Within PET-OMat-S (machine-learned potential), Co2In2Pd3 (C2/m) is found to have a Hill shear modulus of 38.05 GPa, an isotropic Young's modulus in the Voigt–Reuss–Hill (VRH) scheme of 104.0 GPa, a polycrystalline Poisson's ratio ν (Hill average) of 0.366, a vL (polycrystal) of 4.223 km s⁻¹, a transverse wave speed cT in a polycrystalline solid of 1.940 km s⁻¹ and a ΘD (elastic) of 260.2 K.
Within PET-MAD-S 1.6 (machine-learned potential), Pb11SiSn2 (R3m) is found to have a Hill shear modulus of 12.39 GPa, an isotropic Young's modulus in the Voigt–Reuss–Hill (VRH) scheme of 33.15 GPa, a c11 of 53.21 GPa, a c12 of 26.45 GPa, a c13 of 22.58 GPa and a c33 of 56.39 GPa.
Within PET-MAD-S 1.6 (machine-learned potential), O6RaSb2 (P-31m) is found to have a Hill shear modulus of 42.83 GPa, an isotropic Young's modulus in the Voigt–Reuss–Hill (VRH) scheme of 110.4 GPa, a c11 of 189.0 GPa, a c12 of 87.86 GPa, a c13 of 52.06 GPa and a c33 of 91.99 GPa.
Within PET-OMAD-S+D3(BJ) (machine-learned potential), ordered Mg0.4Zn0.6Se0.2S0.2Te0.6 (C222_1) is found to have a Hill shear modulus of 16.91 GPa, an isotropic Young's modulus in the Voigt–Reuss–Hill (VRH) scheme of 45.82 GPa, a polycrystalline Poisson's ratio ν (Hill average) of 0.355, a vL (polycrystal) of 3.971 km s⁻¹, a transverse wave speed cT in a polycrystalline solid of 1.885 km s⁻¹ and a ΘD (elastic) of 213.8 K.
Within PET-OMAD-S (machine-learned potential), PdV2 (Cmcm) is found to have a Hill shear modulus of 61.94 GPa, an isotropic Young's modulus in the Voigt–Reuss–Hill (VRH) scheme of 168.5 GPa, a highest phonon frequency at q = 0 for the cell used in the calculation of 281.2 1/cm, a relative energy E_rel (reference: Fmmm ordering) of 16.39 meV per atom, a polycrystalline Poisson's ratio ν (Hill average) of 0.360 and a vL (polycrystal) of 5.737 km s⁻¹.
Within SevenNet-l3i5 (machine-learned potential), Hf2PdSi2 (P4/mbm) is found to have a Hill shear modulus of 66.63 GPa, an isotropic Young's modulus in the Voigt–Reuss–Hill (VRH) scheme of 174.4 GPa, a c11 of 221.1 GPa, a c12 of 130.2 GPa, a c13 of 114.1 GPa and a c33 of 209.1 GPa.
Within GGA-PBEsol, Ge4HgIr8Li3 (I4/mmm) is found to have a Hill shear modulus of 69.47 GPa, an isotropic Young's modulus in the Voigt–Reuss–Hill (VRH) scheme of 184.5 GPa, a c11 of 323.9 GPa, a c12 of 167.7 GPa, a c13 of 125.6 GPa and a c33 of 196.9 GPa.
CuTaW6 (P4/mmm) was studied in SevenNet-0 (machine-learned potential), where its Hill shear modulus equals 42.98 GPa, its isotropic Young's modulus in the Voigt–Reuss–Hill (VRH) scheme equals 122.7 GPa, its c11 equals 351.3 GPa, its c12 equals 239.9 GPa, its c13 equals 263.2 GPa and its c33 equals 313.2 GPa.
Within PET-MAD-S 1.6 (machine-learned potential), Cd3Zn3S2Se4 (P3m1) is found to have a Hill shear modulus of 20.82 GPa, an isotropic Young's modulus in the Voigt–Reuss–Hill (VRH) scheme of 55.76 GPa, a c11 of 85.04 GPa, a c12 of 44.29 GPa, a c13 of 38.50 GPa and a c33 of 107.8 GPa.
InN8Sc6Y (C2/m) was studied in SevenNet-0 (machine-learned potential), where its Hill shear modulus equals 100.8 GPa, its isotropic Young's modulus in the Voigt–Reuss–Hill (VRH) scheme equals 257.7 GPa, its polycrystalline Poisson's ratio ν (Hill average) equals 0.279, its vL (polycrystal) equals 8.097 km s⁻¹, its transverse wave speed cT in a polycrystalline solid equals 4.483 km s⁻¹ and its ΘD (elastic) equals 647.3 K.
Fe4MnPt3 (Pmmm) was studied in MACE-MPA-0 (machine-learned potential), where its Hill shear modulus equals 77.99 GPa, its isotropic Young's modulus in the Voigt–Reuss–Hill (VRH) scheme equals 203.1 GPa, its polycrystalline Poisson's ratio ν (Hill average) equals 0.302, its vL (polycrystal) equals 4.584 km s⁻¹, its transverse wave speed cT in a polycrystalline solid equals 2.441 km s⁻¹ and its ΘD (elastic) equals 339.4 K.
Within r²SCAN, Br6SnZn (R-3) is found to have a Hill shear modulus of 14.71 GPa, an isotropic Young's modulus in the Voigt–Reuss–Hill (VRH) scheme of 37.39 GPa, a c11 of 40.99 GPa, a c12 of 13.35 GPa and a c13 of 20.23 GPa.
Within SevenNet-l3i5 (machine-learned potential), IrNb7 (R-3m) is found to have a Hill shear modulus of 29.28 GPa, an isotropic Young's modulus in the Voigt–Reuss–Hill (VRH) scheme of 83.77 GPa, a c11 of 240.1 GPa, a c12 of 181.0 GPa, a c13 of 181.6 GPa and a c33 of 242.9 GPa.
GaPdZr6 (Pm-3) was studied in MACE-MPA-0 (machine-learned potential), where its Hill shear modulus equals 41.39 GPa, its isotropic Young's modulus in the Voigt–Reuss–Hill (VRH) scheme equals 109.5 GPa, its c11 equals 173.5 GPa, its c12 equals 68.24 GPa, its c44 equals 35.22 GPa and its polycrystalline Poisson's ratio ν (Hill average) equals 0.323.
Within MACE-MPA-0 (machine-learned potential), ScLiIn2 (P4/mmm) (remark: doubtful: it relaxed to a cell whose proportions differ from the given one's by over 8%) is found to have a Hill shear modulus of 24.48 GPa, an isotropic Young's modulus in the Voigt–Reuss–Hill (VRH) scheme of 62.47 GPa, a c11 of 91.77 GPa, a c12 of 0.51 GPa, a c13 of 44.24 GPa and a c33 of 62.19 GPa.
Within CHGNet 0.3.0 (machine-learned potential), Ba3FeTa2O9 (P-3m1) is found to have a Hill shear modulus of 21.79 GPa, an isotropic Young's modulus in the Voigt–Reuss–Hill (VRH) scheme of 61.90 GPa, a c11 of 184.4 GPa, a c12 of 104.6 GPa, a c13 of 94.47 GPa and a c33 of 210.3 GPa.